* tetragonal Al$_{2}$Au$_{2}$Dy (space group P4/nmm, No. 129): r²SCAN shear modulus 38 GPa, Young's modulus 104 GPa
* tetragonal GaInRh$_{2}$ (space group P4/mmm, No. 123), (103) surface: r²SCAN surface energy 1.42 J/m²
* tetragonal La$_{4}$TlKO$_{4}$Te$_{3}$ (space group I4mm, No. 107): GGA-PBEsol net magnetic moment 0.00 μB per atom
* orthorhombic NiYSi$_{2}$ (space group Cmcm, No. 63): r²SCAN mean energy of a set of vacancies 1.80 eV
* orthorhombic Pt$_{18}$Co$_{6}$BP$_{3}$ (space group Pmmm, No. 47), (001) surface: r²SCAN adsorption energy of H2O by r2SCAN -0.51 eV
* tetragonal Cu$_{2}$SrO$_{4}$ (space group I4$_{1}$/a, No. 88), (001) surface, slab: large: the study of adsorption in HSE06+D4 (starting from r2SCAN's structures) adsorption energy of O by HSE06+D4 2.72 eV
* hexagonal Nb$_{2}$Ba$_{4}$O$_{9}$ (space group P6$_{3}$/m, No. 176), (0001) surface: G0W0@r2SCAN, with the vacuum from r2SCAN electron affinity by G0W0 at the most stable face -1.07 eV, ionisation energy by G0W0 at the most stable face 4.58 eV
* orthorhombic ScSBr (space group Pmmn, No. 59): DD-RSH-CAM with spin-orbit coupling calculated excess of the least direct gap over the band gap by DD-RSH-CAM 0.02 eV
* trigonal barium aluminosilicate (space group P$\bar{3}$, No. 147): r²SCAN shear modulus 38 GPa, Young's modulus 100 GPa [experimental value: BaAl2Si2O8 (celsian, C2/c): Young's modulus 100 GPa (ceramic, 298 K, flexural modulus, flexure)]
* D022 Ga$_{3}$Hf (space group I4/mmm, No. 139), (112) surface: r²SCAN (remark: on (112), N next to Hf, H to Ga and Hf) barrier to splitting gaseous NH3 in r2SCAN 0.13 eV, barrier to splitting adsorbed NH3 in r2SCAN 1.17 eV, transition-state energy for splitting NH3 in r2SCAN 0.13 eV
* HfPtB (space group Pmmm): r²SCAN net magnetic moment 0.00 μB per atom
* orthorhombic MgSb$_{2}$ (space group Immm, No. 71), (011) surface: r2SCAN+rVV10 surface energy 0.44 J/m²
* monoclinic BiIrSb (space group P2$_{1}$/c, No. 14), hydrogen at an interstitial site (H$_{\mathrm{i}}$): a hydrogen-like model (on r2SCAN's band mass) (remark: a hydrogen-like estimate) defect's donor level, below the conduction-band bottom 0.00 eV, defect's deepest level, from the nearer band edge 0.00 eV
* Tl3ScIn2Se6 (space group P-3m1): r2SCAN+rVV10 bulk modulus 50 GPa
* chalcopyrite BeGeAs$_{2}$: G0W0@r2SCAN calculated excess of the least direct gap over the band gap by G0W0, before the exciton 0.37 eV
* triclinic Al$_{6}$Ga$_{5}$Mg$_{2}$Li$_{11}$O$_{24}$ (space group P1, No. 1), neutral gallium vacancy (V$_{\mathrm{Ga}}$), gallium-rich environment: r²SCAN formation energy 9.56 eV